Computed values

Au$_{6}$La$_{5}$Sr (C2/m, monoclinic), silver incorporated on the gold sublattice (AgAu) (next to 6 Au, 6 La and 2 Sr), 1 out of 18 by r²SCAN → unit-cell edge length a 5.352 angstrom, unit-cell edge length b 16.08 angstrom, c 7.531 angstrom, average distance from the dopant site to its 14 nearest neighbors 3.492 angstrom, relative variation of the volume per atom 0.158 %
Mo$_{5}$Hf$_{5}$Ge$_{6}$ (P321, trigonal), aluminum incorporated on the germanium sublattice (AlGe) (next to 2 Ge, 5 Hf and 4 Mo), 1 out of 12 by r²SCAN → substitutional energy 0.37 eV
Sc$_{6}$Se$_{5}$ (C2/m, monoclinic) by HSE06 → mean density of states in a window of roughly ±0.4 eV centred on E$_{F}$ 0.482 states/eV per atom
RhMg$_{2}$(10$\bar{1}$0) (P$\bar{6}$2m, hexagonal), 12.9-Å-thick slab by HSE06 (remark: doubtful: it includes the strain energy of another functional's geometry) → surface energy γ 1.15 J/m^2
Al$_{5}$Co$_{4}$Mn(110) (P4/mmm, tetragonal), 8.0-Å-thick slab by r²SCAN → workfunction 4.85 eV
Zn$_{4}$Ni$_{2}$Y(001) (P4$_{2}$/mnm, tetragonal), 4.0-Å-thick slab by MACE-MPA-0 (machine-learned potential) → surface energy γ 1.23 J/m^2
chalcopyrite AlAgS$_{2}$, hafnium incorporated on the silver sublattice (HfAg), 1 out of 8 by SevenNet-0 (machine-learned potential) → substitutional energy -0.72 eV
RuAl5 (I4/mcm) by GGA-PBEsol → mean density of states in a window of roughly ±0.4 eV centred on E$_{F}$ 0.459 states/eV per atom
BiSbSeTe$_{2}$ (R3m, rhombohedral), isolated sheet, N = 2 layers by rev-vdW-DF2 → directional harmonic mean hole mass ⟨1/m$_{h}$*⟩⁻¹ 1.346 mₑ
MoNbSe$_{3}$Te (Pmn2$_{1}$, orthorhombic), isolated sheet, N = 2 layers by HISS → mean density of states in a window of roughly ±0.2 eV centred on E$_{F}$ 0.473 states/eV per atom
Sn$_{2}$Ca$_{6}$O(111) (Fm$\bar{3}$m, cubic), 16.9-Å-thick slab by r²SCAN → workfunction 3.29 eV
Rh$_{5}$NbSi (P4/mmm, tetragonal), neutral antisite rhodium on the silicon sublattice (RhSi), 28-atom supercell, referenced to the pure elements by HSE06 (remark: doubtful: it includes the strain energy of another functional's geometry) → defect formation energy 5.51 eV
CuAuF$_{6}$(11$\bar{2}$0) (R$\bar{3}$, rhombohedral), 10.6-Å-thick slab by N12 → ionization energy 8.81 eV
Sc$_{8}$C$_{4}$S$_{2}$TeSe (Imm2, orthorhombic) by LDA (remark: doubtful: it includes the strain energy of another functional's geometry) → heat of formation -1.29 eV atom⁻¹
pyrochlore-type Zr$_{2}$La$_{2}$O$_{7}$, manganese incorporated on the zirconium sublattice (MnZr), 1 out of 8 by HSE06 → unit-cell edge length a 10.71 angstrom, average distance from the dopant site to its 6 nearest neighbors 1.942 angstrom, relative variation of the volume per atom -1.911 %
ZnAu$_{3}$Y$_{4}$ (Pmm2, orthorhombic), neutral vacancy on the gold sublattice (VAu) (site 2 of 3), 32-atom supercell by r2SCAN+SOC → mean density of states in a window of roughly ±0.4 eV centred on E$_{F}$ 0.749 states/eV per atom
Cu$_{4}$PtNb (F$\bar{4}$3m, cubic), neutral vacancy on the copper sublattice (VCu), 24-atom supercell, referenced to the pure elements by PET-OMAD-S (machine-learned potential) → defect formation energy 0.78 eV
ordered Al$_{0.75}$Ga$_{0.25}$As (P$\bar{4}$3m, cubic) by GGA-PBEsol → volume 22.9 Å3/atom
MgB$_{4}$ (Pnma, orthorhombic) by GGA-PBEsol → theoretical maximum gap around the Fermi energy 0.330 eV, theoretical HOMO-LUMO gap 0.330 eV
TiLu$_{2}$MgO$_{6}$(010) (P2$_{1}$/c, monoclinic), 5.5-Å-thick slab by HSE03 → theoretical electronic band gap 4.42 eV
VCo2NiSi5 (Imm2), (100) surface, 5.6 Å film by r²SCAN → mean nearest-neighbor separation 2.275 angstrom, film thickness measured between the outermost atomic centers 3.799 angstrom, minimum nearest-neighbour distance 2.225 angstrom
orthorhombic perovskite ScYO$_{3}$, cadmium incorporated on the scandium sublattice (CdSc), 1 out of 8 by r2SCAN+D3(BJ)-ATM → net magnetic moment of the simulation cell (spin only) 1 μ_B, largest atomic spin magnetic moment 0.165 μ_B
ordered GaP$_{0.5}$Sb$_{0.5}$ (P1, triclinic), neutral hydrogen interstitial defect (H$_{i}$), 32-atom supercell by r²SCAN → max. displacement of host atoms 0.606 angstrom
Bi$_{3}$Ba(111) (Pm$\bar{3}$m, cubic), 8.8-Å-thick slab by GGA-PBEsol → surface energy γ 0.41 J/m^2